Simulation summary

When the neutral Ag vacancy (VAg) in trigonal AgCu3Al2 in P3m1, no. 156 (relative to the pure elements, supercell of 54 atoms) is calculated with PBEsol, the formation energy is 0.69 eV.

We ran PBEsol on monoclinic LaYbH2O4 in Pm, no. 6 and found that its Γ-point frequency of the computational cell's topmost phonon branch is 3656 1/cm.

When Ga replacing Au (GaAu) in tetragonal Pd2Au in I4/mmm, no. 139 (on 1 of 9 sublattice sites) is calculated with r2SCAN, the lattice parameter a is 2.831 angstrom, the lattice constant c is 11.71 angstrom, the average bond length at the dopant site (12 nearest neighbors) is 2.786 angstrom and the ΔV_atom/V_atom is -0.755 %.

When trigonal Ru4IrCo9 in P3m1, no. 156 is calculated with optPBE-vdW (remark: doubtful), the density of states N(E) averaged over approximately EF ± 0.4 eV is 1.107 states/eV per atom, the spin polarization P close to the Fermi level is -20.02 % and the max. atomic spin moment ms is 1.627 μ_B.

We ran PET-OMAD-S+D3(BJ) (machine-learned potential) on the neutral Sn vacancy (VSn) (next to 4 S and 2 Se) in monoclinic ordered SnS0.75SeTe0.25 in Pm, no. 6 (relative to the pure elements, supercell of 24 atoms) and found that its formation energy is 4.31 eV.

We ran r2SCAN on trigonal RhCoCu2Al6 in P3m1, no. 156 and found that its density of states N(E) averaged over approximately EF ± 0.2 eV is 0.299 states/eV per atom.

When La8P4Se3 in C2/m is calculated with PET-OMat-S (machine-learned potential), the elastic Debye temperature θD is 261.9 K.

We ran r2SCAN on Ru replacing Fe (RuFe) (next to 4 Fe and 8 Ni) in orthorhombic Fe3Ni5 in Cmmm, no. 65 (on 1 of 12 sublattice sites) and found that its density of states N(E) averaged over approximately EF ± 0.4 eV is 0.640 states/eV per atom, its spin polarization P close to the Fermi level is -49.85 %, its cell spin magnetic moment is 48.06 μ_B and its max. atomic spin moment ms is 3.135 μ_B.

When a (110)-oriented cubic lithium magnesium nitride surface in F-43m, no. 216 (slab thickness = 5.3 Å) is calculated with PBEsol, the valence band maximum below the vacuum level is 3.99 eV.

When La3NdS4F4 in I4mm is calculated with HSE12s, the net spin moment is 0.25 Bohr magnetons per atom.

When Zn replacing Pt (ZnPt) in tetragonal Ti2Pt2Pd in P4/mbm, no. 127 (on 1 of 12 sublattice sites) is calculated with r2SCAN, the substitutional energy is 1.41 eV.

We ran HSE06 on a (11-20)-oriented rhombohedral Mg2Pb3S3Se2 surface in R3m, no. 160 (slab thickness = 6.0 Å) and found that its mean nearest-neighbour distance is 2.593 angstrom, its film thickness t from the outermost nuclear positions is 4.327 angstrom and its shortest interatomic distance is 2.377 angstrom.

We ran PET-OMat-S (machine-learned potential) on VSnS4 in P21/c (remark: without LO-TO splitting) and found that its top zone-centre optical mode is 377 1/cm.

We ran PET-MAD-S 1.6+D3(BJ) (machine-learned potential) on Ga2TeSe in P2/m and found that its Voigt–Reuss–Hill shear modulus is 17.55 GPa, its polycrystalline Young's modulus (Hill) is 43.75 GPa, its Γ-point frequency of the computational cell's topmost phonon branch is 302.2 1/cm and its Poisson's ratio (Hill) is 0.246.

When the (100) surface of Sr2NiO3Cl in P4/nmm (9.5 Å film) is calculated with r2SCAN+rVV10, the net spin moment is 0.14 Bohr magnetons per atom.

Measurements on Pd (Fm-3m) find a band gap of 0 eV (a metal, no gap). When fcc palladium is calculated with HISS, the theoretical energy band gap is 0.00 eV.

When neutral Cu on the Al site (CuAl) (next to 8 Al and 4 W) in orthorhombic W2RuCuAl4 in Pmm2, no. 25 (32-atom supercell) is calculated with PBEsol, the density of states N(E) averaged over approximately EF ± 0.4 eV is 0.600 states/eV per atom.

When neutral Rh on the Hf site (RhHf) in cubic HfRh2Zn in Fm-3m, no. 225 (relative to the pure elements, supercell of 32 atoms) is calculated with PBEsol, the formation energy is 3.05 eV.

When tetragonal BaGeP2 in I-42d, no. 122 is calculated with r2SCAN, the ΔHf is -0.71 eV/atom.

When the neutral In vacancy (VIn) in monoclinic InGa2As2Sb in Cm, no. 8 (relative to the pure elements, supercell of 36 atoms) is calculated with SevenNet-l3i5 (machine-learned potential), the formation energy is 1.62 eV.

We ran r2SCAN on monoclinic Sr2Ni5PdSn in Cm, no. 8 and found that its volume per atom is 17.5 A^3/atom.

When a (100) film of Pd2AuIn2 (about 11 Å thick (on the ordered crystal's own axes), with Sb for the outermost In) is calculated with PBEsol, the mean nearest-neighbour distance is 2.712 angstrom, the vertical height h between the lowest and highest atoms is 9.619 angstrom and the substituent–host NN distance in the slab is 2.730 angstrom.

When a (101)-oriented tetragonal Ta2VMo3 surface in P4/mmm, no. 123 (slab thickness = 9.0 Å) is calculated with r2SCAN, the E_vac − EF is 3.75 eV.

When monoclinic TiCu9 in C2/m, no. 12 is calculated with LDA (remark: doubtful: it includes the strain energy of another functional's geometry), the ΔHf is -0.01 eV/atom.